[MACE-MPA-0 (machine-learned potential)] Ti2Nb2Ge3 (#166) (remark: doubtful: it relaxed to a cell whose proportions differ from the given one's by over 8%): lowest zone-center optical phonon frequency (negative if imaginary) = 103.9 cm-1
[HSE] Ti2FeNi9 (P4/mmm): theoretical E_gap = 0.00 eV
[PET-MAD-S 1.6 (machine-learned potential)] Zn6S2Se3Te (#6): ΔH_f = -0.85 eV per atom
[rVV10] Co2Cu3Ni3 (#6): density of states within about 0.2 eV of the Fermi energy = 0.995 states/eV per atom, spin polarization P close to the Fermi level = -67.45 %, maximum atom-resolved spin moment = 1.644 μ_B